Computed values

## interfacial Ru at coincident Ir(111)/TiN(001), one solute per 1.02 nm² of interface, lattice-matched at 16:11 surface cells with a 4.3° twist, mismatch strain of 3.6% and 0.3% taken up by TiN
r²SCAN results
remark: not checked against measurements; an idealized interface, with no sites tried inside the TiN
free-surface segregation energy of a solute from a substitutional site in bulk Ir to the TiN fracture surface (negative if bound): 3.13 eV